Simulation summary

When trigonal Cd2SnS2Te [P3m1] (cell parameters taken from Pb2SnS2Te) is calculated with HSE06 (remark: doubtful: a control may not isolate what it is meant to, or may not be quite as described), the theoretical minimum direct energy gap is 0.540 eV. When monoclinic SnF4 (tin fluoride) [C2/c] (pressure: 4 GPa) is calculated with r2SCAN+D3(BJ) (remark: without LO-TO splitting), the highest phonon wavenumber at q = 0 (without LO–TO splitting) is 561 cm⁻¹.